Within GGA-PBEsol, Sc5CoNi4 (space group #123) is found to have a formation energy of -0.47 eV/atom. Within WC, the (10-11) surface of MgHfO3 (space group R-3) (17.5 Å film) (remark: doubtful: it includes the strain energy of another functional's geometry) is found to have a surface energy of 1.70 J/m2. Mo8Cr4S8AsSe15 (space group #156) was studied in r2SCAN+rVV10 (remark: doubtful: the moment doesn't fit the electron count, so bands are partly filled on this k-mesh), where its calculated gap between filled and empty levels equals 0.000 eV. A neutral Rh vacancy in MgRh2Si (space group Cmcm) (24-atom cell) was studied in HISS, where its density of states within about 0.4 eV of the Fermi level equals 0.327 states/eV per atom. Within r²SCAN, a neutral Al-on-Rh antisite (12-fold site) in Rh3Al (space group P4/mbm) (32-atom cell) is found to have a density of states within about 0.4 eV of the Fermi level of 0.750 states/eV per atom. Within HISS, a (11-20)-oriented surface of ordered Rb0.5K2.5P (space group #156) (11.3 Å thick layer) is found to have a calculated smallest direct gap of 0.572 eV. Within HISS, a (010)-oriented surface of Rb2HOBr (space group #11) (8.8 Å thick layer) is found to have a calculated band gap of 5.33 eV. Within r²SCAN, Pb substituting for Al (site 4 of 4) in Mo3Al8 (space group C2/m) (1 in 24) is found to have a substitution energy of 3.25 eV.